Simulation summary

With PET-OMat-S (machine-learned potential), we obtain for In5As3SO2 (Pmm2, #25) (uniaxial strain ∥ [100]: +1.6%) (remark: without LO-TO splitting) a top zone-centre optical mode of 469 cm-1.